DFT results

amorphous SiO2 with an areal OH density of 4.1 groups/nm², reaction O-H* + O-WF5* → (O)2WF4* + HF (later ligand exchange; following O-H* + WF6 → O-WF5* + HF; the grafted W is bonded to one O of the surface), 1.45 nm² supercell | r2SCAN+rVV10 (remark: not checked against measurements; one patch of a glass that a learned potential made) | reaction energy ΔEr to the isolated products: 0.79 eV | best-site reaction energy, products separated: 0.72 eV | reaction energy with products still adsorbed: 0.37 eV | desorption energy of the gaseous product: 0.42 eV
conversion of adsorbed MoO2F2 and adsorbed hydrogen into adsorbed MoO2F and adsorbed HF on Mo(110) | RPBE//rev-vdW-DF2 (remark: this method puts whole depositions too far uphill) | ΔEr (each adsorbed species calculated separately): 1.30 eV
reaction Cu(Cp)* + H* → Cu* + CpH* on Cu(111) | optB88-vdW//rev-vdW-DF2 (remark: this method puts whole depositions too far uphill) | ΔEr (each adsorbed species calculated separately): 0.54 eV
hydroxylated monoclinic HfO2(-111) surface with 2.3 terminal and 2.3 bridging OH groups per nm², reaction O-H* + Hf(NMe2)4 → O-Hf(NMe2)3* + HNMe2 (Hf(NMe2)4 = tetrakis(dimethylamido)hafnium), surface cell area 1.31 nm² | rev-vdW-DF2//r2SCAN+rVV10 (remark: not checked against measurements) | ΔE_rxn (separated reactants → adsorbed products): -2.45 eV | reaction energy to the fully separated products, referenced to the separated reactants: -2.19 eV | desorption energy of the gaseous by-product: 0.26 eV
reaction SiN(C(CH3)(NCH3))(CH3)* → Me-amd* + Si* on Ni/Si-terminated NiSi(111), Me-amd: N,N'-dimethylacetamidinate | optB88-vdW//rev-vdW-DF2 (remark: not checked against measurements) | ΔEr (each adsorbed species calculated separately): -0.32 eV
elementary step cyclo[CH(SiH)CHCHCHCH]* → cyclo[CH(Si)CHCHCHCH]* + H* on the Co/Si-terminated CoSi(100) surface | optB88-vdW//rev-vdW-DF2 (remark: not checked against measurements) | ΔEr (each adsorbed species calculated separately): 0.27 eV
Cl loss from adsorbed SiCl2N(C(CH3)(NCH(CH3)2))(CH(CH3)2) to give SiClN(C(CH3)(NCH(CH3)2))(CH(CH3)2)* and Cl* on the Si termination of NiSi2(111) | r2SCAN+rVV10//rev-vdW-DF2 (remark: not checked against measurements) | ΔEr (each adsorbed species calculated separately): -0.41 eV
a-Si3N4 slab terminated by NH2 (4.3 nm⁻²) and NH (4.3 nm⁻²), reaction N-H* + MoCl5 → N-MoCl4* + HCl at a full inhibitor layer of pinacolborane (bound by HBpin + H* → BC6H12O2* + H2; 1.7 per nm²), surface cell area 1.16 nm² | HSE06-D3(BJ)//r2SCAN+rVV10 (remark: not checked against measurements; its edge-sharing tetrahedra may be unusually reactive; one patch of a glass that a learned potential made; other bonds change too; the slab has a lower form) | ΔE_rxn (separated reactants → adsorbed products): -1.23 eV | reaction energy to the fully separated products, referenced to the separated reactants: -0.60 eV
surface step HCHO(ads) → CH2(ads) + O(ads) on CsCl-structured RuSi(110) with mixed Ru/Si termination | rev-vdW-DF2 (remark: not checked against measurements) | ΔEr (each adsorbed species calculated separately): -0.34 eV
reaction cod* → cyclo[CCH2CH2CHCHCH2CH2CH]* + H* on Ru(0001), cod: 1,5-cyclooctadiene | r2SCAN+rVV10//rev-vdW-DF2 (remark: not checked against measurements) | ΔEr (each adsorbed species calculated separately): -0.47 eV
elementary step SiFI* + * → SiF* + I* on C54-TiSi2(111) with Si termination | r2SCAN+rVV10//rev-vdW-DF2 (remark: not checked against measurements) | ΔEr (each adsorbed species calculated separately): 0.00 eV
the reaction Ru(C6H6)* → Ru(cyclo[CCHCHCHCHCH])* + H* on Al-terminated RuAl(100) | optB88-vdW//rev-vdW-DF2 (remark: this method puts whole depositions too far uphill) | ΔEr (each adsorbed species calculated separately): 0.95 eV
bare RuO2(110), reaction aniline → NHPh* + H* (by N-H scission), 1.18 nm² cell | r2SCAN+rVV10 (remark: not checked against measurements; r2SCAN+rVV10's magnetism here may be an artefact) | ΔE_rxn (separated reactants → adsorbed products): -2.41 eV
the reaction acac* + H2O* → Hacac* + OH* on Ir(111), Hacac: acetylacetone (enol), acac: acetylacetonate | rev-vdW-DF2 (remark: not checked against measurements) | ΔEr (each adsorbed species calculated separately): 0.34 eV
organosilicate glass (SiCOH) with CH2 as a quarter of its bridges (modelled as Si32C16O48H32), reaction Si-O + HBr → Si-Br + H-O of one molecule with one Si-O bond, lowest found in a search over such bonds | PBE0-D3(BJ) on r2SCAN+rVV10 geometries (remark: the same calculation in r2SCAN+rVV10 missed its lab check on reaction energies; the glass is a bond-switching model) | reaction energy relative to the gas-phase molecule and the pristine glass (negative = exothermic): -0.07 eV
otherwise adsorbate-free Si(001)-(2×1), reaction SiH2* → SiH* + H* (decomposition of an adsorbed fragment; the group's H moves to a surface Si atom that is bonded to its site) bridging neighbouring atoms of two dimers in one row (Ge and Ge), 2.36 nm² supercell | RPBE//r2SCAN+rVV10 (remark: not checked against measurements) | reaction energy to the product at the most stable site found: -0.54 eV
the reaction Al(CH3)3Br* → Al(CH3)3* + Br* on W(110) | r2SCAN+rVV10//rev-vdW-DF2 (remark: this method puts whole depositions too far uphill; a bond is so stretched that an adsorbate may be little more than its pieces) | ΔEr (each adsorbed species calculated separately): -0.01 eV
Re(0001) with 8.6×10¹⁴ O/cm² on its terrace, etch step *ReO + *O → ReO2(g) (the Re is an adatom, and takes O from the terrace), 1.05 nm² supercell | rev-vdW-DF2//r2SCAN+rVV10 (remark: not checked against measurements; a structure isn't fully relaxed) | ΔE_rxn (to adsorbed products): 0.39 eV
the reaction MoO2(NH2)Br* → MoO2(NH)Br* + H* on Mo/N-terminated β-Mo2N(001) | RPBE//rev-vdW-DF2 (remark: this method puts whole depositions too far uphill; the program warned about an electronic state) | ΔEr (each adsorbed species calculated separately): 0.53 eV
reaction TaCp(CO)4* → Ta(cyclo[CCHCHCHCH])(CO)4* + H* on Si-terminated TaSi2(10-12) | rev-vdW-DF2 (remark: this method puts whole depositions too far uphill; the surface itself rearranges) | ΔEr (each adsorbed species calculated separately): -0.55 eV
the reaction SiH2OC(CH3)(CHC(CH3)(O))* → SiHOC(CH3)(CHC(CH3)(O))* + H* on Si-terminated CoSi2(111) | rev-vdW-DF2 (remark: not checked against measurements) | ΔEr (each adsorbed species calculated separately): -0.35 eV
P2O5-SiO2 glass with an atomic ratio Si:P of 8:1 (model composition Si32P4O74), reaction Si-O + H2O → Si-OH + H-O of one molecule with one Si-O bond, representative scissile bond of 1.62 Å, attacked Si center 4-fold coordinated by O, departing O 2-fold by Si with a bond angle of 137° | rev-vdW-DF2 on r2SCAN+rVV10 geometries (remark: the same calculation in r2SCAN+rVV10 missed its lab check on reaction energies; the glass is a bond-switching model; includes a lasting rearrangement of the glass) | reaction energy relative to the gas-phase molecule and the pristine glass (negative = exothermic): 0.14 eV
Pt(111) with 3.7 F per nm² on its terrace, etch step *PtF4 + *F → PtF5(g) (the Pt is an adatom, and takes F from the terrace), 1.07 nm² cell | RPBE//r2SCAN+rVV10 (remark: not checked against measurements; its electronic state is in doubt) | E(adsorbed product, lowest form found) − E(reactant state): 0.48 eV
elementary step CCHNCC* + * → CCHNC* + C* on Ni(111) | RPBE//rev-vdW-DF2 (remark: not checked against measurements) | ΔEr (each adsorbed species calculated separately): 0.43 eV